According to r2SCAN, monoclinic MnTi$_2$Se$_2$S$_2$ (space group C2/m) has a nearest neighbours (Ti–S) of 2.41 Å, a nearest neighbours (Mn–S) of 2.51 Å and a nearest neighbours (Ti–Se) of 2.65 Å.

According to r2SCAN+rVV10, C12H10Li2O6 (space group C2/c) has a nearest neighbours (H–O) of 0.97 Å, a nearest neighbours (H–C) of 1.08 Å, a nearest neighbours (C–O) of 1.26 Å, a nearest neighbours (C–C) of 1.37 Å and a nearest neighbours (Li–O) of 1.89 Å.

At the r2SCAN level, orthorhombic Ca$_2$IrCu (space group Amm2) shows a nearest neighbours (Ir–Cu) of 2.42 Å, a nearest neighbours (Ca–Cu) of 2.92 Å and a nearest neighbours (Ca–Ir) of 2.93 Å.

According to r2SCAN, orthorhombic CrUSe$_3$ (space group Pnma) has a nearest neighbours (Cr–Se) of 2.54 Å and a nearest neighbours (U–Se) of 2.87 Å.

At the r2SCAN level, hexagonal Hf$_4$GaPN$_2$ (space group P$\bar{6}$m2) shows a nearest neighbours (Hf–N) of 2.25 Å, a nearest neighbours (Hf–P) of 2.59 Å and a nearest neighbours (Hf–Ga) of 2.88 Å.

According to r2SCAN, tetragonal Ba$_6$Au$_3$N$_2$ (space group I4/mmm) has a nearest neighbours (Ba–N) of 2.40 Å and a nearest neighbours (Ba–Au) of 3.47 Å.

According to r2SCAN+rVV10, orthorhombic C$_8$H$_6$N$_2$O$_4$ (space group C222$_1$) has a nearest neighbours (H–O) of 1.02 Å, a nearest neighbours (C–H) of 1.08 Å, a nearest neighbours (C–O) of 1.24 Å and a nearest neighbours (C–N) of 1.35 Å.

At the r2SCAN level, rhombohedral LaPdCuZn (space group R3m) shows a nearest neighbours (Cu–Zn) of 2.56 Å, a nearest neighbours (Pd–Zn) of 2.58 Å and a nearest neighbours (La–Cu) of 2.96 Å.

At the r2SCAN level, cubic Zn$_7$In (space group Fm$\bar{3}$m) shows a nearest neighbours (Zn–In) of 2.82 Å and a nearest neighbours (Zn–Zn) of 2.82 Å.

According to r2SCAN, orthorhombic BaCuPuS$_3$ (space group Cmcm) has a nearest neighbours (Cu–S) of 2.32 Å, a nearest neighbours (Pu–S) of 2.77 Å and a nearest neighbours (Ba–S) of 3.15 Å.

According to r2SCAN+rVV10, monoclinic C$_4$H$_{16}$CoN$_{11}$O$_3$ (space group C2/c) has a nearest neighbours (N–H) of 1.02 Å, a nearest neighbours (C–H) of 1.09 Å, a nearest neighbours (N–N) of 1.16 Å, a nearest neighbours (O–N) of 1.24 Å and a nearest neighbours (Co–N) of 1.95 Å.

At the r2SCAN level, monoclinic Mg$_2$ScUN$_4$ (space group P2/m) shows a nearest neighbours (U–N) of 2.17 Å, a nearest neighbours (Sc–N) of 2.22 Å and a nearest neighbours (Mg–N) of 2.27 Å.

According to r2SCAN+rVV10, triclinic C$_{15}$H$_{14}$BrN$_3$O$_2$S (space group P$\bar{1}$) has a nearest neighbours (H–O) of 0.99 Å, a nearest neighbours (H–N) of 1.02 Å, a nearest neighbours (C–H) of 1.08 Å, a nearest neighbours (C–N) of 1.29 Å, a nearest neighbours (C–O) of 1.35 Å and a nearest neighbours (C–C) of 1.37 Å.

At the r2SCAN level, SrCa3Ni8 (space group R3m) shows a nearest neighbours (Ni–Ni) of 2.51 Å, a nearest neighbours (Ca–Ni) of 2.92 Å and a nearest neighbours (Sr–Ni) of 2.98 Å.

According to r2SCAN, orthorhombic LaIn$_6$Sn (space group Cmmm) has a nearest neighbours (In–In) of 2.92 Å, a nearest neighbours (In–Sn) of 3.11 Å and a nearest neighbours (La–In) of 3.32 Å.

At the r2SCAN+U level, triclinic LiMnV(PO$_4$)$_3$ (space group P$\bar{1}$) shows a nearest neighbours (P–O) of 1.48 Å, a nearest neighbours (V–O) of 1.80 Å, a nearest neighbours (Li–O) of 1.90 Å and a nearest neighbours (Mn–O) of 1.90 Å.